r2SCAN meta-GGA gives S on N's site with added H near the interface of SiO2 on the polar faces of GaN (3.9 Å into the GaN from interface 1, the Ga face, (0001), of GaN against SiO2) (remark: one site in one model; not checked against measurements) an E_pass (vs. H2 molecules, E_F at GaN midgap, exothermic if negative) of 1.14 eV.

HISS predicts that B on C's site with added H near the SiO2/4H-SiC(11-20) interface (2.2 Å into the 4H-SiC from interface 1) (remark: one site in one model; not checked against measurements) has a reaction energy ΔE for passivation with H2 molecules as the atom reservoir (ΔE < 0 if exothermic, E_F at midgap in 4H-SiC) of -0.46 eV.

r2SCAN meta-GGA gives N on Si's site with added H near the interface of pseudomorphic Si0.75Ge0.25 on Si(001) (0.3 Å into the Si from interface 1) (remark: one site in one model; not checked against measurements) an E_pass (vs. H2 molecules, E_F at Si0.75Ge0.25 midgap, exothermic if negative) of -0.62 eV.

HISS gives an O dangling bond (backed by one Si) with added H near the interface of SiO2 on Si(110) (model 2) (3.6 Å into the amorphous SiO2 from interface 2) (remark: one site in one model; a lower structure may be missing; the same calculation in HSE06 missed its lab check) a defect passivation energy with chemical potentials set by H2 molecules (Fermi energy at Si midgap, negative if exothermic) of -2.53 eV.

HISS gives a •N≡Ga3 dangling bond with an added H, near the interface of Si3N4 on GaN(1-100) (0.8 Å into the GaN from interface 1) (remark: one site in one model; a lower structure may be missing; not checked against measurements) an E_pass (vs. H2 molecules, E_F at GaN midgap, exothermic if negative) of -2.57 eV.

HSE06 hybrid DFT gives near-interface La_Al plus H in an a-Al2O3/a-InGaZnO4 stack (1.1 Å into the amorphous Al2O3 from interface 1) (remark: one site in one model; includes a wider rearrangement of the stack; not checked against measurements) an energy change on passivation, atoms exchanged with H2 molecules, Fermi level at midgap of amorphous InGaZnO4 (negative if exothermic) of -2.11 eV.